DFT results

According to r²SCAN+rVV10, C₁₂H₁₄O₂S in P1̄, triclinic has a nearest neighbours (C–H) of 1.08 Å, a nearest neighbours (C–C) of 1.37 Å, a nearest neighbours (C–O) of 1.37 Å and a nearest neighbours (O–S) of 1.50 Å. At the DFT (r2SCAN) level, Zn₅In intermetallic in C2/m, monoclinic shows a nearest neighbours (Zn–Zn) of 2.56 Å and a nearest neighbours (In–In) of 2.72 Å.